{"formula": "cubic MnRb2Cl6", "sg": "Fm-3m", "xc": "r2SCAN+U+rVV10 and HSE06", "electronic dielectric constant": 3.40, "lattice contribution to the static dielectric constant": 2.11, "refractive index (RI)": 1.84, "Δn": 0.000, "normal-incidence reflectance below the band gap": 0.088, "electronic polarizability [Å³ per formula unit]": 24.6}